Relaxed structures from a DFT study of the recoil ejection of H from the surface of Si(110), with one H on each top Si atom, then modified (added H: 6.4 per nm²)

They can include metastable forms, forms that only their symmetry keeps from distorting, and reference structures, such as a clean host or a free molecule. Many lattices were held, and may come from another functional. Learned potentials proposed many of the starting structures, and made any amorphous part.

A slab (32 H and 60 Si atoms), relaxed in r2SCAN with the first 24 atoms held:
92
Lattice="11.531 0 0 0 10.8715 0 0 0 27.9" pbc="T T F"
H 0 0.874 2
H 3.844 0.874 2
H 7.687 0.874 2
H 1.922 3.203 2
H 5.766 3.203 2
H 9.609 3.203 2
H 0 6.309 2
H 3.844 6.309 2
H 7.687 6.309 2
H 1.922 8.639 2
H 5.766 8.639 2
H 9.609 8.639 2
Si 0 0 3.214
Si 3.844 0 3.214
Si 7.687 0 3.214
Si 1.922 4.077 3.214
Si 5.766 4.077 3.214
Si 9.609 4.077 3.214
Si 0 5.436 3.214
Si 3.844 5.436 3.214
Si 7.687 5.436 3.214
Si 1.922 9.513 3.214
Si 5.766 9.513 3.214
Si 9.609 9.513 3.214
Si 3.845 1.363 5.128
Si 7.689 1.356 5.134
Si 11.527 1.356 5.134
Si 1.917 2.712 5.124
Si 5.771 2.716 5.13
Si 9.608 2.719 5.129
Si 0 6.796 5.128
Si 3.845 6.795 5.121
Si 7.687 6.795 5.13
Si 1.922 8.155 5.126
Si 5.767 8.154 5.125
Si 9.609 8.156 5.134
Si 3.845 0.005 7.048
Si 1.917 4.068 7.041
Si 9.608 4.083 7.045
Si 0 5.438 7.048
Si 3.845 5.407 7.015
Si 1.923 9.521 7.04
Si 5.764 9.518 7.04
Si -0.001 0.004 7.065
Si 7.687 0.001 7.062
Si 5.773 4.065 7.057
Si 7.688 5.441 7.054
Si 9.609 9.517 7.057
Si 3.839 6.754 8.918
Si 1.939 8.118 8.917
Si 5.742 8.115 8.918
Si 0.002 1.374 8.983
Si 3.842 1.369 8.964
Si 7.689 1.364 8.984
Si 1.923 2.728 8.974
Si 5.767 2.719 8.996
Si 9.608 2.734 8.967
Si 7.689 6.805 8.975
Si 11.529 6.8 8.966
Si 9.614 8.169 8.985
H 5.668 8.951 10.145
H 3.832 0.499 10.179
H 2.004 8.947 10.152
Si 1.927 4.102 10.88
Si 5.758 4.085 10.915
Si 9.607 4.11 10.879
Si 0.003 5.444 10.88
Si 3.849 5.45 10.864
Si 7.676 5.44 10.886
Si 9.642 9.526 10.907
Si 7.837 0.154 10.995
Si 11.421 0.188 11.009
H 6.555 10.387 11.376
H 1.197 10.473 11.397
H 8.164 1.153 12.052
H 11.056 1.179 12.059
H 1.925 3.226 12.089
H 9.61 3.256 12.1
H 0.001 6.323 12.087
H 7.681 6.323 12.091
H 9.634 8.659 12.122
H 5.035 7.824 12.602
H 5.38 1.417 12.665
Si 3.872 6.906 12.7
H 2.629 7.716 12.727
Si 5.534 2.872 12.929
H 4.262 3.337 13.55
H 3.975 6.146 13.972
H 8.438 2.429 14.223
H 7.64 4.692 14.443
Si 7.241 3.263 14.488
H 6.741 2.957 15.852
